formula & space group & functional & colour CIELAB (L*) & colour CIELAB (a*) & colour CIELAB (b*) & colour CIELAB (C*) \\
\hline
Al$_3$Ba$_3$Si$_2$ & Cmcm & DFT-r2SCAN & 71 & 1 & 1 & 1 \\
LuNi4Au & F-43m & DFT-r2SCAN & 84 & -1 & 6 & 6 \\